Calculated properties

tetragonal AlGaSb₂ in P4̄m2, Re substituting for Ga, ordered alloy by G0W0@r2SCAN + r2SCAN+rVV10 relaxation energies (remark: spin-orbit coupling matters here, and is left out; less sure for a partly filled d or f shell; not converged with the cell's size; not checked against measurements) → transition level above valence band (+1/0) 0.25 eV